Simulation summary

* rutile TiO₂ (space group P4₂/mnm), Ir replacing Ti, q = +1, S = 1, near-D2h (mmm) point group: HSE06 net spin on all the Ir atoms 1.18 electrons, net spin on all the O atoms 0.82 electrons, net spin on all the Ti atoms 0.00 electrons